Calculated properties

Crystal, Space group, Case, experiment, Method, Remark, Result
MgV2Rh3, P4/mmm, "(110) surface, 8.0 Å film", -, r²SCAN, -, work function 4.50 eV
In2AlSb3 (010) surface, Imm2, 13.5 Å thick film, -, r²SCAN, -, surface energy σ 0.46 J m-2
Y3IrO7, Cmcm, -, -, r²SCAN, -, E_form -2.94 eV atom⁻¹
ordered WS0.5Se1.5, Pmm2, "neutral sulfur vacancy defect (Vac_S), calculated in a cell of 24 atoms", -, r2SCAN+rVV10, -, calculated largest energy gap near the Fermi level 0.438 eV; calculated E_gap (HOMO-LUMO) 0.438 eV
Mg2TeO5, C2/c, "In substituting for Mg, 25% In", -, HSE, -, calculated largest energy gap near the Fermi level 2.654 eV; calculated E_gap (HOMO-LUMO) 0.000 eV
BeTe, R-3m, "selenium on the tellurium site (Se_Te), 1 out of 26", undoped BeTe (F-43m): band gap = 2.8 eV (indirect), PBEsol+D3(BJ), -, calculated largest energy gap near the Fermi level 2.585 eV; calculated E_gap (HOMO-LUMO) 2.585 eV
GdFe2B2, I4/mmm, -, -, r²SCAN, -, magnetic moment per atom 1.83 μB per atom
InGa3P3Sb, P3m1, "(11-20) surface, 6.0 Å film", -, mBEEF, -, E_vac − E_VBM 5.53 eV
NbMo2ReS8, Imm2, -, -, rVV10, -, calculated largest energy gap near the Fermi level 0.664 eV; calculated E_gap (HOMO-LUMO) 0.664 eV
Ti4Co (100) surface, I4/m, 3.5 Å thick film, -, PBEsol+DMFT, -, largest screened d-shell local moment in the paramagnetic phase 0.239 μ_B; max. d-shell μ_inst 1.710 μ_B; mass enhancement factor 1.310
NbCl2BrI, Immm, -, -, evGW0@r2SCAN, -, calculated largest energy gap near the Fermi level 2.382 eV; calculated E_gap (HOMO-LUMO) 2.382 eV
Ta7PbW8, C2/m, two solute atoms far from each other, -, MS-PBEl, -, density of states within about 0.4 eV of the Fermi energy 0.684 states/eV per atom
Cs2RbAsF6 (110) surface, Fm-3m, 10.0 Å thick film, -, HSE, -, average nearest-neighbor distance 2.315 Å; height difference between the highest and lowest nuclei in the film 9.700 Å; shortest interatomic distance 1.814 Å
Ba2SrPd9, C2/m, -, -, HSE, "doubtful: the average over energy may be far from the value at the Fermi level itself, and can even change the other way", density of states within about 0.4 eV of the Fermi energy 0.547 states/eV per atom
K3Au3As2, R-3m, "neutral potassium vacancy defect (Vac_K) (14-fold site), calculated in a cell of 32 atoms", -, rMS-RPBEl, -, calculated largest energy gap near the Fermi level 1.213 eV; calculated E_gap (HOMO-LUMO) 0.000 eV
Al2BP2As, P3m1, -, -, TM, -, calculated min. direct gap 1.371 eV
Sc4Ag2ZnGa, R-3m, "hafnium on the scandium site (Hf_Sc) (next to 4 Ag, 3 Ga and 1 Zn), 1 out of 16", -, r²SCAN, -, density of states within about 0.4 eV of the Fermi energy 0.789 states/eV per atom
CuZnBi, Cmcm, -, -, rVV10, -, density of states within about 0.2 eV of the Fermi energy 0.313 states/eV per atom; G_VRH 17.82 GPa; aggregate Young's modulus Y (VRH) 47.39 GPa; Poisson's ratio ν_H in the Hill approximation 0.330
TaMoAs4, Cm, -, -, BEEF-vdW, -, density of states within about 0.4 eV of the Fermi energy 0.456 states/eV per atom
Ba2Y2Bi2S, I4/mmm, "(100) surface, 5.2 Å film", -, GGA-PBEsol, -, surface energy σ 0.62 J m-2
CaNi2In2, C2/m, -, -, GGA-PBEsol, -, θ_D from elastic constants 250.0 K
FeCoSi, P-62m, "(10-10) surface, 10.1 Å film", -, HISS, "doubtful: the run may have ended in a false, metastable or unconverged electronic or spin state", work function 4.28 eV
Sr3V2O8, R-3m, -, -, GGA-PBEsol, -, G_VRH 36.33 GPa; aggregate Young's modulus Y (VRH) 96.05 GPa; C11 122.8 GPa; C12 53.19 GPa; C13 69.53 GPa; C33 215.1 GPa
ZrSnSe4, -, sheet, -, TM, doubtful, electron affinity χ 4.45 eV
LaPdAuSn2, P4/nmm, "(100) surface, 6.9 Å film", -, r²SCAN, -, work function 4.09 eV
Ba2Se3, P-1, "(001) surface, 6.5 Å film", -, LDA, doubtful: it includes the strain energy of another functional's geometry, surface energy σ 0.34 J m-2
Ca6Al2O, C2/m, "N substituting for O, 1 in 4", -, HSE, -, density of states within about 0.4 eV of the Fermi energy 0.571 states/eV per atom
Ir2Ni (110) surface, Immm, 13.0 Å thick film, -, LDA (VWN), -, density of states within about 0.2 eV of the Fermi energy 1.217 states/eV per atom
RbErO2, R-3m, "zirconium on the erbium site (Zr_Er), 1 out of 7", -, GGA-PBEsol, -, M_tot per cell 17 μ_B; maximum atom-resolved spin moment 2.740 μ_B
CaZn2Al2, I4/mmm, -, -, HSE, -, bulk modulus 63 GPa
D023 MgAg3 (100) surface, -, 8.1 Å thick film, -, r²SCAN, -, calculated electronic band gap 0.00 eV
TiCu5Au4, C2/m, -, -, MACE-MPA-0 (machine-learned potential), -, G_VRH 37.73 GPa; aggregate Young's modulus Y (VRH) 103.5 GPa; highest Gamma-point phonon wavenumber of the calculated cell 217.4 1/cm; ΔH_mix relative to TiAu9 (C2/m) and TiCu9 (C2/m) -29.10 meV atom⁻¹; Poisson's ratio ν_H in the Hill approximation 0.371; isotropic aggregate V_P 3.785 km s⁻¹